Simulation summary

the reactant complex of the gas-phase protolysis InF3 + (CH3)3CNH2 → In((CH3)3CNH)F2 + HF (singlet) was studied in ωB97X-D3(BJ), where its In-F distance (bond that the reaction breaks) equals 1.96 Å, its In-F Mayer bond order (bond that the reaction breaks) equals 0.82, its H-N distance (bond that the reaction breaks) equals 1.02 Å, its H-N Mayer bond order (bond that the reaction breaks) equals 0.95, its In-N distance (bond that the reaction forms) equals 2.23 Å and its In-N Mayer bond order (bond that the reaction forms) equals 0.46. Within rev-vdW-DF2, CH3OH* → CH2OH* + H* on EtCp-precovered Ir(111) (1.9 EtCp/nm²) (lateral cell area: 1.61 nm²) (remark: this method missed its lab check on clean surfaces' barriers; any barrier to entering the layer is left out) is found to have an energy of the transition state relative to the gas-phase reactant of 0.15 eV. A vacant B site in BN (boron nitride) (space group F-43m) (spin-polarized, total moment 3 μB at charge state 0 and 2 μB at charge state -1) was studied in DD-r2SCAN, where its transition level above valence band (0/-1) equals 2.65 eV and its transition level below conduction band (0/-1) equals 4.02 eV. Within r2SCAN+rVV10//rev-vdW-DF2, the reaction CO* → C* + O* on Al-terminated RuAl(100) precovered with 11.2 CO per nm² (lateral cell area: 1.07 nm²) (remark: the same calculation in rev-vdW-DF2 missed its lab check on clean surfaces' barriers; the surface itself rearranges) is found to have an activation barrier from the adsorbed reactant of 1.90 eV and an energy of the transition state relative to the gas-phase reactant of 1.82 eV.